Computed values

Mo₅GeB₂H in I4/mcm
functional: DFT (r2SCAN)
magnetic moment per atom: 0.00 μB per atom

ZnMn₂O₄ in I4₁/amd
functional: hybrid DFT (HSE06)
magnetic moment per atom: 0.00 μB per atom

Ba₅IrPb₂ in Fmmm
functional: DFT (r2SCAN)
magnetic moment per atom: 0.00 μB per atom

LaMoZn₁₂ in Fm3̄c
functional: DFT (r2SCAN)
remark: the magnetic order is undecided
magnetic moment per atom: 0.21 μB per atom